Computed values

- AgInTe2 [R-3m], neutral Te-on-Ag antisite, 28-atom cell: optB88-vdW density of states within about 0.4 eV of the Fermi energy 0.439 states/eV per atom
- Al₃YP₂N₂ [Cm, #8]: DFT-PBEsol ΔEf -0.94 eV per atom
- GeSb2Se4, sheet: rev-vdW-DF2 (remark: doubtful) ionization energy 5.01 eV
- RbCsO₂ [Imm2, #44]: HSE06@PBE calculated largest Eg near the Fermi energy 3.422 eV, calculated HOMO-LUMO gap 3.422 eV
- (101)-oriented L10 PtPd surface [P4/mmm, #123], 11.2 Å film: r2SCAN+D3(BJ)-ATM E_surf 1.88 J/m2
- Ge₇Si₃ [Cm, #8], Si-site Al (site 2 of 3), 1 in 9: DFT (LDA) (remark: doubtful: it includes the strain energy of another functional's geometry) substitution energy 0.33 eV
- monoclinic InSe, ultrathin sheet, 1 layer: DFT (LDA) ionization energy 5.60 eV
- (110)-oriented zircon-type ScPO₄ surface, 4.7 Å film: PW91 (remark: doubtful: it includes the strain energy of another functional's geometry) E_surf 0.73 J/m2
- wurtzite HgS [P63mc], (10-10) surface, 7.4 Å film: PET-MAD-S 1.6 (machine-learned potential) E_surf 0.19 J/m2
- SnSi₂Ge₃ [P3m1, #156], neutral Si-on-Ge antisite (next to 1 Si and 3 Sn), 24-atom cell, from the pure elements: DFT-PBE (remark: doubtful: it includes the strain energy of another functional's geometry) defect formation enthalpy ΔHf -0.03 eV
- Al₂PAs [R3m, #160], neutral missing Al atom (next to 3 As and 1 P), 28-atom cell: DFT (LDA) (remark: doubtful: the moment doesn't fit the electron count, so bands are partly filled on this k-mesh) total magnetic moment per cell 0.808 Bohr magnetons, maximum local spin moment 0.145 Bohr magnetons
- Nb₃CN₂ [C2/m, #12]: PET-OMat-S (machine-learned potential) ΔEf -0.83 eV per atom
- (001)-oriented Ta₄N₅ surface [I4/m, #87], 4.3 Å film: DFT-r2SCAN (remark: doubtful) density of states within about 0.2 eV of the Fermi energy 0.139 states/eV per atom
- (010)-oriented Ti₂ZrN₃ surface [Immm, #71], 8.8 Å film: rev-vdW-DF2 E_surf 1.66 J/m2
- GaInS₃ [R3c, #161], Ga-site Pb, 1 in 8: BLYP (remark: doubtful: it includes the strain energy of another functional's geometry) substitution energy 0.55 eV
- ScSnSbTe₄, ultrathin sheet: DFT (LDA) lattice parameter a 4.196 angstrom, thickness t measured between outermost atomic centres 10.65 angstrom